We ran r²SCAN+rVV10 on amorphous arsenic-antimony-selenium (39 at.% As, 24 at.% Sb and 37 at.% Se) (remark: a learned potential made the glass) and found that its average BEC of As is 0.31 e, its average BEC of Sb is 2.59 e and its average BEC of Se is -2.01 e.
We ran r²SCAN+rVV10 on a-Zr34La1.8O51.4N12.8 (remark: a learned potential made the glass) and found that its c_v (harmonic, 500 K) is 0.515 J g⁻¹ K⁻¹ and its c_v (harmonic, 600 K) is 0.531 J g⁻¹ K⁻¹.
When amorphous Al/P-doped SiO2 (12 cation % Al and 11 cation % P) is calculated with r²SCAN with HSE06's shift (remark: a learned potential made the glass), the calculated Tauc optical gap is 7.446 eV and the n (λ = 633 nm) is 1.464.
When a-Zn-Ga-Sn-O (cation ratio Zn:Ga:Sn = 69:20:11) is calculated with r²SCAN+rVV10 (remark: a learned potential made the glass), the material density is 5.746 g/cc, the E is 103.016 GPa, the mean cationic coordination number ⟨CN⟩ is 4.504, the average bond length is 1.984 Å and the formation energy is -1.688 eV per atom.
We ran r²SCAN+rVV10 on amorphous germanium-tellurium-selenium (45 at.% Ge, 16 at.% Te and 39 at.% Se) (remark: a learned potential made the glass; this method failed its lab check; its conductivities tend to be low) and found that its thermal conductivity (Allen-Feldman, 100 K) is 0.156 W/m-K, its thermal conductivity (Allen-Feldman, 150 K) is 0.166 W/m-K, its thermal conductivity (Allen-Feldman, 200 K) is 0.170 W/m-K, its thermal conductivity (Allen-Feldman, 250 K) is 0.172 W/m-K, its thermal conductivity (Allen-Feldman, 400 K) is 0.174 W/m-K and its thermal conductivity (Allen-Feldman, 500 K) is 0.175 W/m-K.
When a-AsTe3Se6 is calculated with r²SCAN+rVV10 (remark: a learned potential made the glass; its conductivities tend to be high), the 300 K min. thermal conductivity (Cahill-Pohl) is 0.24 W/m-K, the Cahill-Pohl minimum thermal conductivity at high temperature is 0.24 W/m-K, the v_L is 2.09 km/s and the shear wave velocity is 1.11 km/s.
When a-ITZO (In:Sn:Zn = 60:30:10) is calculated with r²SCAN+rVV10 (remark: a learned potential made the glass), the material density is 6.74 g/cc.
We ran DFT-r2SCAN on a native oxygen interstitial in a-SnO2 (mean over sites) (remark: the same calculation in HSE06 failed its lab check; a learned potential made the glass) and found that its (+/0) charge transition level above the VBM is 0.58 eV, its acceptor ionization energy (0/-) is 1.27 eV, its (-/2-) charge transition level above the VBM is 0.75 eV and its (0/2-) charge transition level above the VBM is 1.01 eV.
When Bi on Si's site in amorphous Si4O5N2 (mean over sites) is calculated with DFT-HSE06 (remark: this method missed its lab check in oxides; a learned potential made the glass; HSE06 spreads holes too much in silica; only 3 of 6 sites gave a value), the vertical level position in the gap measured from E_V, charge change -1 to -2 is 5.97 eV and the vertical CTL (-1 → -2) depth from the CBM is -0.53 eV.
When amorphous Ga47In29Sn24 oxide is calculated with r²SCAN+rVV10 (remark: a learned potential made the glass), the material density is 6.18 g/cc.
We ran DFT-r2SCAN on Si on O's site in amorphous Y2O3 (mean over sites, Fermi level at the valence band's top, against Si and O2 molecules) (remark: the same calculation in HSE06 failed its lab check; a learned potential made the glass) and found that its defect formation energy (q = +2) is 1.62 eV, its defect formation energy (q = +1) is 4.48 eV, its defect formation energy (q = 0) is 7.03 eV, its defect formation energy (q = -1) is 10.40 eV and its defect formation energy (q = -2) is 13.65 eV.
We ran DFT-r2SCAN on a-Zn-Hf-Mg-O (cation ratio Zn:Hf:Mg = 61:24:15) (remark: a learned potential made the glass) and found that its total dielectric constant (electronic + ionic) is 14.545.